With optB86b-vdW, we obtain for LiCaAs (lithium calcium arsenide) (Pnma, No. 62) a net magnetization of 0.00 Bohr magnetons per atom.
Calculations on Ga4Sb3P (I-42m, No. 121) with r2SCAN+rVV10 yield a net magnetization of 0.00 Bohr magnetons per atom.
Calculations on the Y-Au compound YAu (Cmcm, No. 63) with r2SCAN yield a net magnetization of 0.00 Bohr magnetons per atom.
Calculations on CoPdSb2 (P-3m1) with r2SCAN+rVV10 yield a net magnetization of 0.00 Bohr magnetons per atom.
Calculations on YFe5B2 (yttrium iron boride) (Immm, No. 71) with r2SCAN yield a net magnetization of 1.33 Bohr magnetons per atom.
Calculations on Hf3AlC2 MAX phase (P6_3/mmc, No. 194) with r2SCAN yield a net magnetization of 0.00 Bohr magnetons per atom.
With r2SCAN+rVV10, we obtain for InAlTe2 (indium aluminum telluride) (I4/mcm, No. 140) a net magnetization of 0.00 Bohr magnetons per atom.
With r2SCAN+rVV10, we obtain for the Pd-Ag-Bi compound Pd3AgBi (Cm, No. 8) a net magnetization of 0.00 Bohr magnetons per atom.